DFT results

| Formula | System | Theory | Remark | Result |
|---|---|---|---|---|
| low-cristobalite SiO2 (101) facet terminated by single silanols at 4.9/nm² | C atom (in C9H23HfN2O; bonded to 3 H and N; 3.9 Å above the adsorbate-free surface's top heavy atom) of the adsorbed product of the step O-Hf(NEtMe)3* + iPrOH → O-Hf(NEtMe)2(OiPr)* + HNEtMe (earlier: Hf(NEtMe)4 binds at O-H and loses NEtMe as HNEtMe), coverage 0.61 per nm² | r2SCAN ΔSCF on r2SCAN+rVV10 geometries | not checked against measurements; the product may have lower forms | core-level C 1s binding-energy shift relative to C bonded to 3 H and N in gaseous Hf(NEtMe)4, a mean over 4 such atoms -0.18 eV; initial-state C 1s chemical shift relative to C bonded to 3 H and N in gaseous Hf(NEtMe)4, averaged over 4 such sites 0.19 eV; C 1s core-level shift, final-state (screening) term, referenced to the average over 4 C bound to 3 H and N in gaseous TEMAH -0.37 eV |
| HfO2(-111) (monoclinic, hydroxylated, 2.3 terminal OH nm⁻² + 2.3 bridging OH nm⁻²) | C atom (in C8H10O2Ru; bonded to 2 H, C and Ru; one of 2 alike) of the adsorbed product of the step Ru(dmbd)(CO)3 → Ru(dmbd)(CO)2* + CO (dmbd = 2,3-dimethylbutadiene), coverage 0.76 per nm² | PBEsol ΔSCF on r2SCAN+rVV10 geometries | not checked against measurements; the product may have lower forms | core-level C 1s binding-energy shift (relative to C bonded to 2 H, C and Ru in gaseous Ru(dmbd)(CO)3) -1.24 eV |